Simulation summary

| Crystal | Space group | Theory | Result |
|---|---|---|---|
| Al3GaGe4Se4 | Pm | rVV10 | shear modulus (Hill average) 20.43 GPa; Young's modulus (Hill average) 51.61 GPa; highest zone-centre vibration of the computed cell 380.4 cm⁻¹; energy of mixing from GaGeSe and AlGeSe in the R-3m structure -2.114 meV/atom; Poisson's ratio (Hill average) 0.263 |
| MgHgGePbP4 | I-4 | MACE-MPA-0 (machine-learned potential) | shear modulus (Hill average) 16.81 GPa; Young's modulus (Hill average) 46.08 GPa; elastic constant C11 75.71 GPa; elastic constant C12 52.64 GPa; elastic constant C13 51.36 GPa; elastic constant C33 74.20 GPa |
| AgPd₇Al | Imm2 | MACE-MPA-0 (machine-learned potential) | shear modulus (Hill average) 42.64 GPa; Young's modulus (Hill average) 116.2 GPa; highest zone-centre vibration of the computed cell 201.8 cm⁻¹; energy of mixing from Pd8Al and Ag8Al in the I4/mmm structure -20.22 meV/atom; Poisson's ratio (Hill average) 0.363; longitudinal speed of sound in a polycrystal 4.342 km/s |
| Ni₅CuAu₃ | Imm2 | EAM (force field) | shear modulus (Hill average) 34.80 GPa; Young's modulus (Hill average) 95.45 GPa; highest zone-centre vibration of the computed cell 225.4 cm⁻¹; energy of mixing from Ni5Cu4 and Ni5Au4 in the I4/mmm structure -13.42 meV/atom; Poisson's ratio (Hill average) 0.371; longitudinal speed of sound in a polycrystal 3.569 km/s |
| Ba₃HfTiMnO₉ | P3m1 | PET-OMat-S (machine-learned potential) | shear modulus (Hill average) 100.1 GPa; Young's modulus (Hill average) 246.0 GPa; highest zone-centre vibration of the computed cell 732.1 cm⁻¹; Poisson's ratio (Hill average) 0.229; longitudinal speed of sound in a polycrystal 6.413 km/s; transverse speed of sound in a polycrystal 3.803 km/s |
| Mn₃Fe₆Co₂Ni₄ | P1̄ | PET-OMat-S (machine-learned potential) | shear modulus (Hill average) 91.05 GPa; Young's modulus (Hill average) 204.2 GPa; highest zone-centre vibration of the computed cell 281.5 cm⁻¹; energy of mixing from MnFe2Co2 and MnFe2Ni2 in the R-3m structure -0.771 meV/atom; Poisson's ratio (Hill average) 0.121; longitudinal speed of sound in a polycrystal 4.921 km/s |
| Co₂IrPtAl₁₂ | Pm | PET-OMat-S (machine-learned potential) | shear modulus (Hill average) 37.33 GPa; Young's modulus (Hill average) 99.42 GPa; highest zone-centre vibration of the computed cell 350.0 cm⁻¹; energy of mixing from CoPtAl6 and CoIrAl6 in the R3m structure 5.051 meV/atom; Poisson's ratio (Hill average) 0.332; longitudinal speed of sound in a polycrystal 5.123 km/s |
| Zr₄NiGa | P4/mcc | MACE-MPA-0 (machine-learned potential) | shear modulus (Hill average) 35.01 GPa; Young's modulus (Hill average) 94.79 GPa; elastic constant C11 156.7 GPa; elastic constant C12 100.6 GPa; elastic constant C13 78.75 GPa; elastic constant C33 146.5 GPa |
| Ni6CoCu2In6 | R-3 | PET-OMat-S (machine-learned potential) | shear modulus (Hill average) 33.46 GPa; Young's modulus (Hill average) 90.83 GPa; highest zone-centre vibration of the computed cell 235.1 cm⁻¹; energy of mixing from Ni2CuIn2 and Ni2CoIn2 in the P-3m1 structure -1.677 meV/atom; Poisson's ratio (Hill average) 0.357; longitudinal speed of sound in a polycrystal 4.236 km/s |
| Ba₂Cu₂SO₃ | Fmmm | SevenNet-0 (machine-learned potential) | shear modulus (Hill average) 39.75 GPa; Young's modulus (Hill average) 102.4 GPa; highest zone-centre vibration of the computed cell 515.3 cm⁻¹; Poisson's ratio (Hill average) 0.288; longitudinal speed of sound in a polycrystal 4.870 km/s; transverse speed of sound in a polycrystal 2.658 km/s |
| Cd₂Sn₂AsP₃ | Fmm2 | SevenNet-0 (machine-learned potential) | shear modulus (Hill average) 17.55 GPa; Young's modulus (Hill average) 47.39 GPa; highest zone-centre vibration of the computed cell 298.0 cm⁻¹; energy of mixing from CdSnAs2 and CdSnP2 in the P-4m2 structure -4.427 meV/atom; Poisson's ratio (Hill average) 0.350; longitudinal speed of sound in a polycrystal 3.955 km/s |
| YCu₂Si₂ | Fmmm | MACE-MPA-0 (machine-learned potential) | shear modulus (Hill average) 67.38 GPa; Young's modulus (Hill average) 169.4 GPa; elastic constant C11 204.1 GPa; elastic constant C12 48.53 GPa; elastic constant C13 81.47 GPa; elastic constant C33 219.6 GPa |
| TiTa4Mo5 | P4/mmm | EAM (force field) | shear modulus (Hill average) 86.34 GPa; Young's modulus (Hill average) 227.8 GPa; elastic constant C11 303.3 GPa; elastic constant C12 163.8 GPa; elastic constant C13 162.7 GPa; elastic constant C33 301.9 GPa |
| ScZnIn | P6₃mc | MACE-MPA-0 (machine-learned potential) | shear modulus (Hill average) 47.19 GPa; Young's modulus (Hill average) 116.2 GPa; elastic constant C11 142.5 GPa; elastic constant C12 45.02 GPa; elastic constant C13 45.70 GPa; elastic constant C33 98.94 GPa |
| LaScP | I4/mmm | PET-OMat-S (machine-learned potential) | shear modulus (Hill average) 33.62 GPa; Young's modulus (Hill average) 86.56 GPa; elastic constant C11 109.7 GPa; elastic constant C12 53.43 GPa; elastic constant C13 43.66 GPa; elastic constant C33 110.0 GPa |
| Ti2NbSn | Cmcm | PET-OMat-S (machine-learned potential) | shear modulus (Hill average) 55.40 GPa; Young's modulus (Hill average) 144.5 GPa; Poisson's ratio (Hill average) 0.304; longitudinal speed of sound in a polycrystal 5.295 km/s; transverse speed of sound in a polycrystal 2.809 km/s; elastic Debye temperature 355.5 K |
| Ti2NbFe | Cmmm | PET-OMat-S (machine-learned potential) | shear modulus (Hill average) 56.24 GPa; Young's modulus (Hill average) 150.1 GPa; Poisson's ratio (Hill average) 0.335; longitudinal speed of sound in a polycrystal 5.847 km/s; transverse speed of sound in a polycrystal 2.914 km/s; elastic Debye temperature 391.9 K |
| Hf₃Ti₃CuTe₂ | P6̄2m | PET-OMAD-S (machine-learned potential) | shear modulus (Hill average) 52.11 GPa; Young's modulus (Hill average) 136.5 GPa; elastic constant C11 199.2 GPa; elastic constant C12 92.25 GPa; elastic constant C13 87.32 GPa; elastic constant C33 154.8 GPa |
| TiCoGe | Pnma | PET-OMat-S (machine-learned potential) | shear modulus (Hill average) 73.25 GPa; Young's modulus (Hill average) 189.9 GPa; highest zone-centre vibration of the computed cell 308.6 cm⁻¹; Poisson's ratio (Hill average) 0.297; longitudinal speed of sound in a polycrystal 5.950 km/s; transverse speed of sound in a polycrystal 3.200 km/s |
| Bi₂Te₂O | C2/m | rev-vdW-DF2 | shear modulus (Hill average) 15.71 GPa; Young's modulus (Hill average) 40.97 GPa; Poisson's ratio (Hill average) 0.304 |
| ordered Ta₀.₂₅Nb₀.₇₅Ir₂ | P1 | PET-OMat-S (machine-learned potential) | shear modulus (Hill average) 142.5 GPa; Young's modulus (Hill average) 364.8 GPa; highest zone-centre vibration of the computed cell 229.3 cm⁻¹; energy of mixing from TaIr2 and NbIr2 in the C2/m structure -0.248 meV/atom; Poisson's ratio (Hill average) 0.280; longitudinal speed of sound in a polycrystal 5.131 km/s |
| La₂Ir₂Al₂Ga | C2/m | PET-OMAD-S (machine-learned potential) | shear modulus (Hill average) 32.38 GPa; Young's modulus (Hill average) 87.70 GPa; highest zone-centre vibration of the computed cell 313.4 cm⁻¹; energy of mixing from La2Ir2Al3 and La2Ir2Ga3 in the C2/m structure -0.746 meV/atom; Poisson's ratio (Hill average) 0.354; longitudinal speed of sound in a polycrystal 3.957 km/s |
| Mn₂Cr₃AlSe₈ | R3̄m | MACE-MPA-0 (machine-learned potential) | shear modulus (Hill average) 24.97 GPa; Young's modulus (Hill average) 66.73 GPa; elastic constant C11 104.2 GPa; elastic constant C12 51.73 GPa; elastic constant C13 47.34 GPa; elastic constant C33 108.6 GPa |
| La₃Pt₄ZnCd₃ | Cm | PET-OMAD-S (machine-learned potential) | shear modulus (Hill average) 14.93 GPa; Young's modulus (Hill average) 42.43 GPa; highest zone-centre vibration of the computed cell 173.5 cm⁻¹; energy of mixing from La3Pt4Zn4 and La3Pt4Cd4 in the Immm structure 3.369 meV/atom; Poisson's ratio (Hill average) 0.421; longitudinal speed of sound in a polycrystal 3.159 km/s |
| In₃GaTeSe₃ | Pm | MACE-MPA-0+D3(BJ) (machine-learned potential) | shear modulus (Hill average) 13.95 GPa; Young's modulus (Hill average) 35.53 GPa; highest zone-centre vibration of the computed cell 246.1 cm⁻¹; energy of mixing from In3GaSe4 and In3GaTe4 in the R3m structure 12.95 meV/atom; Poisson's ratio (Hill average) 0.274 |
| Be2GeSiAsP3 | P1 | MACE-MPA-0+D3(BJ) (machine-learned potential) | shear modulus (Hill average) 51.17 GPa; Young's modulus (Hill average) 130.4 GPa; highest zone-centre vibration of the computed cell 582.5 cm⁻¹; energy of mixing from Be2GeSiP4 and Be2GeSiAs4 in the I-4 structure 0.704 meV/atom; Poisson's ratio (Hill average) 0.275; longitudinal speed of sound in a polycrystal 6.892 km/s |
| Sc₈Sn₂Se₃S₃ | C2/m | PET-MAD-S 1.6 (machine-learned potential) | shear modulus (Hill average) 43.27 GPa; Young's modulus (Hill average) 108.7 GPa; highest zone-centre vibration of the computed cell 284.2 cm⁻¹; energy of mixing from Sc4SnSe3 and Sc4SnS3 in the Cmmm structure 12.69 meV/atom; Poisson's ratio (Hill average) 0.256; longitudinal speed of sound in a polycrystal 5.318 km/s |
| Sc₃ZrPd₂ | P4/mmm | PET-OMat-S (machine-learned potential) | shear modulus (Hill average) 35.13 GPa; Young's modulus (Hill average) 92.87 GPa; elastic constant C11 132.3 GPa; elastic constant C12 71.50 GPa; elastic constant C13 70.81 GPa; elastic constant C33 100.1 GPa |
| Rb3K2LiBi2 | R-3m | MACE-MPA-0 (machine-learned potential) | shear modulus (Hill average) 5.08 GPa; Young's modulus (Hill average) 13.41 GPa; elastic constant C11 21.44 GPa; elastic constant C12 9.50 GPa; elastic constant C13 4.50 GPa; elastic constant C33 32.11 GPa |
| Cs₂PtI₂Br₂ | Pmm2 | HSE06 | shear modulus (Hill average) 4.53 GPa; Young's modulus (Hill average) 11.34 GPa; Poisson's ratio (Hill average) 0.251; longitudinal speed of sound in a polycrystal 1.778 km/s; transverse speed of sound in a polycrystal 1.026 km/s; elastic Debye temperature 93.20 K |
| La₂Cd₃Ga₂ | C2/m | SevenNet-0 (machine-learned potential) | shear modulus (Hill average) 12.92 GPa; Young's modulus (Hill average) 35.92 GPa; highest zone-centre vibration of the computed cell 124.4 cm⁻¹; Poisson's ratio (Hill average) 0.390; longitudinal speed of sound in a polycrystal 3.163 km/s; transverse speed of sound in a polycrystal 1.343 km/s |
| Ti₃Cu₂ | I4/mmm | EAM (force field) | shear modulus (Hill average) 34.46 GPa; Young's modulus (Hill average) 93.34 GPa; elastic constant C11 116.1 GPa; elastic constant C12 99.27 GPa; elastic constant C13 101.1 GPa; elastic constant C33 129.5 GPa |